First-principles data

According to r²SCAN+rVV10, CaInN (space group Cmcm) has a bulk modulus B of 82 GPa.

According to r2SCAN, Nb6O (100) (space group C2/m) has a vacuum work function of 4.39 eV.

According to r²SCAN+rVV10, CsPt2In3 (space group P4/nmm) has a magnetic moment of 0.00 μB per atom.

According to r²SCAN+rVV10, SrLa2O4 (0001) (space group P3m1) has a surface energy γ of 0.51 J/m2.

At the HSE06 level, CuAu-ordered CuAlS2 shows a calculated lowest direct bandgap of 2.80 eV. Experimentally, CuAlS2 (chalcopyrite, I-42d) has a band gap of 3.49 eV (direct).

According to r2SCAN, PtTi7O16 (space group P-42m) has a magnetic moment of 0.00 μB per atom.

According to r2SCAN, CaO (space group P4/mmm) has a modulus of rigidity of 66 GPa and an elastic modulus of 163 GPa. When CaO (Fm-3m) is measured, the shear modulus is 81 GPa and the Young's modulus is 181 GPa (polycrystal, 273 K).

According to r²SCAN+rVV10, Ac2AgS (010) (space group Cmcm) has a surface energy γ of 0.76 J/m2.